Calculations on the gas-phase reaction CH3C(O)OH + Si(O)(OSiH3)3 → CH2C(O)OH + Si(OH)(OSiH3)3 (second reactant: a molecular model of a non-bridging oxygen, which is an Si-O radical; surface modeled: silica) with r2SCAN-D4//ωB97X-D3(BJ) (remark: not checked against measurements) yield an enthalpy change from reactants to products at 298 K of -100.1 kJ mol⁻¹.
With ωB97M-V//PBE0-D3(BJ), we obtain for the gas-phase reaction TaF5 + H2 → TaHF4 + HF (remark: not checked against measurements) a reaction enthalpy change, ΔH_rxn (298 K) of 157.8 kJ mol⁻¹, a Δ_rG (298 K, 1 bar) of 148 kJ mol⁻¹, a Δ_rG (500 K, 1 bar) of 141 kJ mol⁻¹ and a Δ_rG (700 K, 1 bar) of 135 kJ mol⁻¹.
Calculations on the gas-phase reaction MoCl4 + SiH4 → MoHCl3 + SiH3Cl with ωB97M-V//PBE0-D3(BJ) (remark: not checked against measurements) yield a reaction enthalpy change, ΔH_rxn (298 K) of 14.0 kJ mol⁻¹, a Δ_rG (298 K, 1 bar) of 6 kJ mol⁻¹, a Δ_rG (500 K, 1 bar) of -1 kJ mol⁻¹ and a Δ_rG (700 K, 1 bar) of -8 kJ mol⁻¹.
With PBE0-D3(BJ), we obtain for the gas-phase reaction C6H6 → cyclo[CCHCHCHCHCH] + H a molar enthalpy of reaction at 298 K of 457.0 kJ mol⁻¹ and a ΔS at 298 K and 1 bar of 135 J/(mol K).